First-principles data

According to PBEsol, LiYRhBi (F-43m) has a longitudinal sound speed in the polycrystalline material of 4.142 km s⁻¹, a S-wave velocity of the polycrystalline material of 2.243 km s⁻¹ and a Debye characteristic temperature from elastic data of 280.7 K.
At the PBEsol level, Sr2PdPtO6 (P312) shows a longitudinal sound speed in the polycrystalline material of 4.938 km s⁻¹, a S-wave velocity of the polycrystalline material of 2.579 km s⁻¹ and a Debye characteristic temperature from elastic data of 347.8 K.
According to PBEsol, Rb2Sc2F4Br3Cl (I4mm) has a longitudinal sound speed in the polycrystalline material of 4.546 km s⁻¹, a S-wave velocity of the polycrystalline material of 2.537 km s⁻¹ and a Debye characteristic temperature from elastic data of 290.6 K.
According to PET-MAD-S 1.6 (machine-learned potential), RuAgZn2 (Fm-3m) has a longitudinal sound speed in the polycrystalline material of 4.622 km s⁻¹, a S-wave velocity of the polycrystalline material of 2.287 km s⁻¹ and a Debye characteristic temperature from elastic data of 316.2 K.
At the PBEsol level, Co2PdNi2 (C2/m) shows a longitudinal sound speed in the polycrystalline material of 5.964 km s⁻¹, a S-wave velocity of the polycrystalline material of 3.148 km s⁻¹ and a Debye characteristic temperature from elastic data of 466.4 K.
At the MACE-MPA-0 (machine-learned potential) level, ZrCu4Sn (F-43m) (remark: doubtful: the cell is unstable against strain in DFT) shows a longitudinal sound speed in the polycrystalline material of 3.734 km s⁻¹, a S-wave velocity of the polycrystalline material of 1.333 km s⁻¹ and a Debye characteristic temperature from elastic data of 182.9 K.
At the PBEsol level, ordered SrNiSi0.5Ge2.5 (Amm2) shows a longitudinal sound speed in the polycrystalline material of 4.945 km s⁻¹, a S-wave velocity of the polycrystalline material of 2.784 km s⁻¹ and a Debye characteristic temperature from elastic data of 350.1 K.
According to rigid-ion Morse (force field), ordered Mg2Sn0.5Ge0.5O4 (F-43m) has a longitudinal sound speed in the polycrystalline material of 7.244 km s⁻¹, a S-wave velocity of the polycrystalline material of 3.722 km s⁻¹ and a Debye characteristic temperature from elastic data of 557.5 K.
According to PBEsol, C4Nb5Mo3 (Cm) has a longitudinal sound speed in the polycrystalline material of 7.196 km s⁻¹, a S-wave velocity of the polycrystalline material of 4.067 km s⁻¹ and a Debye characteristic temperature from elastic data of 569.9 K.
At the PBEsol level, FeNbO4 (Cmmm) (remark: not the ground state) shows a longitudinal sound speed in the polycrystalline material of 7.552 km s⁻¹, a S-wave velocity of the polycrystalline material of 4.018 km s⁻¹ and a Debye characteristic temperature from elastic data of 600.7 K.
At the PBEsol level, ordered Ba0.5Sr0.25Ca0.25Te (Cmmm) shows a longitudinal sound speed in the polycrystalline material of 3.506 km s⁻¹, a S-wave velocity of the polycrystalline material of 1.999 km s⁻¹ and a Debye characteristic temperature from elastic data of 196.3 K.
At the BEEF-vdW level, AlInSSe2 (Cc) shows a longitudinal sound speed in the polycrystalline material of 3.291 km s⁻¹, a S-wave velocity of the polycrystalline material of 1.969 km s⁻¹ and a Debye characteristic temperature from elastic data of 213.2 K.